Calculated properties

TASK gives N on O's site near the interface of amorphous Al2O3 on amorphous InGaZn4O7 (2.2 Å into the amorphous InGaZn4O7 from interface 1, at a site bonded to 4 Zn) (remark: one site in one model; shallow levels aren't counted; includes a wider rearrangement of the stack; a more oxidized form may be more stable) a stable charge with the Fermi level at the VBM of amorphous InGaZn4O7 of 5 e and a stable charge with the Fermi level at the CBM of amorphous InGaZn4O7 of -1 e.